Computed values

## wolframite-type ScTaO4 (P2/c)
G₀W₀@r2SCAN (with r2SCAN's spin-orbit coupling added) results
calculated direct QP gap minus fundamental QP gap (G_0W_0, SOC included): 0.00 eV

## bismuth tantalate (Pnna, No. 52)
G₀W₀@r2SCAN (with r2SCAN's spin-orbit coupling added) results
calculated direct QP gap minus fundamental QP gap (G_0W_0, SOC included): 0.00 eV